First-principles data

compound; case; functional; remark; result
OH* on Co/Si-terminated CoSi2(110); -; rev-vdW-DF2; -; "Bader charge on the adsorbate (net) -0.86 e; Δφ on adsorption at 1.21 nm² per adsorbate -0.29 eV; highest harmonic vibrational frequency of the adsorbate 3556 cm⁻¹"
Ta(NH3)F adsorbed on N-terminated ε-TaN(10-11); -; rev-vdW-DF2; -; "Bader charge on the adsorbate (net) 0.90 e; Δφ on adsorption at 1.12 nm² per adsorbate -0.34 eV; highest harmonic vibrational frequency of the adsorbate 3399 cm⁻¹"
CH2N(CH2)NH2 adsorbed on Ir(111); -; rev-vdW-DF2; -; "Bader charge on the adsorbate (net) 0.05 e; Δφ on adsorption at 1.03 nm² per adsorbate -1.10 eV; highest harmonic vibrational frequency of the adsorbate 3382 cm⁻¹"
Al(Me-amd)I adsorbed on Al/Ni-terminated NiAl(110); Me-amd: N,N'-dimethylacetamidinate; rev-vdW-DF2; -; "Bader charge on the adsorbate (net) 0.25 e; Δφ on adsorption at 0.94 nm² per adsorbate -0.86 eV; highest harmonic vibrational frequency of the adsorbate 3057 cm⁻¹"
CCHC(C)CHCHCC adsorbed on Ru(0001) precovered with 3.9 O per nm²; 1.02 nm² cell; rev-vdW-DF2; the layer rearranges into a higher form than its reference, and a lower one may exist; "Bader charge on the adsorbate (net) -1.43 e; work function change upon adsorption, ΔΦ -0.61 eV; highest harmonic vibrational frequency of the adsorbate 3098 cm⁻¹"
HNO3 on the (101) face of low-cristobalite SiO2 bearing 4.9 single silanol groups per nm²; molecular adsorption, coverage 0.61 nm⁻²; r2SCAN+rVV10; -; "Bader charge on the adsorbate (net, positive for electron loss) -0.03 e; adsorption-induced vacuum level shift 0.07 eV"
cyclo[C(CHCH)CHCHCHCHCH] adsorbed on Mo(111); -; rev-vdW-DF2; -; "Bader charge on the adsorbate (net) -1.84 e; Δφ on adsorption at 1.2 nm² per adsorbate -0.46 eV; highest harmonic vibrational frequency of the adsorbate 3063 cm⁻¹"
atomic O adsorbed on hydroxylated monoclinic HfO2(-111), with 2.3 terminal OH and 2.3 bridging OH per nm²; coverage 0.76 per nm²; r2SCAN+rVV10; -; "Bader charge on the adsorbate (net, positive for electron loss) -0.62 e; adsorption-induced vacuum level shift 0.00 eV; size of the Hirshfeld-partitioned spin moment on the adsorbed species 0.00 μ_B"